DFT results

diamond (C), substitutional Al next to substitutional S (Al_C–S_C), charge 0, spin 1/2, about Cs symmetry, nucleus: C with 3 C at 1.48 to 1.55 Å and 1 S at 1.71 Å, 1.71 Å from the atom with the most spin, mean of 2 alike | r²SCAN on HSE06 geometries (remark: in a test radical the isotropic part was over 25% off the all-electron value) | carbon-13 contact hyperfine coupling 161 MHz | b(¹³C) (where A∥ = a + 2b) 19.4 MHz
4H-SiC, vanadium-for-Si substitution next to a C self-interstitial, 4H polytype, charge +1, spin 1, on the quasi-cubic site of Si, about C3v symmetry, nucleus: C with 3 Si at 1.85 to 1.86 Å and 1 V at 1.97 Å, 1.97 Å from the atom with the most spin, mean of 3 alike | HSE06 (remark: the ground state is unsure) | carbon-13 contact hyperfine coupling -3.00 MHz | b(¹³C) (where A∥ = a + 2b) 3.78 MHz | net spin within the atom's Voronoi cell 0.067 electrons | PAW-sphere p spin population of the atom 0.028 electrons